## defect chalcopyrite HgIn2Te4 [I-4, tetragonal]
r2SCAN+rVV10 results
ΔH_f: -0.4 eV/atom